Crystal, System, Method, Remark, Potential energy relative to the slab at rest and the projectile at infinity [eV]
a-SiO2 with 1.4 free OH/nm², "one impact of a neutral 5 eV O atom, impacting along the normal, in-plane distances 0.34 Å from O (0.6 Å below the top) and 1.46 Å from Si (1.2 Å below the top), at 0 K, when the force on the projectile peaks", r2SCAN+rVV10 on r2SCAN geometries, "not checked against measurements; one trajectory, not a mean; a learned potential made the glass", 1.77